According to HSE06, Y_Hf in m-hafnium oxide (net spin 1 μB at charge 0 and 0 μB at charge -1) (remark: the same atoms are lower as another defect; from an extrapolated curve; such values missed their lab check) has a Franck–Condon shift d_FC in charge state 0, from the geometry of charge state -1 of 0.97 eV and a Huang–Rhys factor in charge state 0, starting from the geometry of charge state -1 of 32.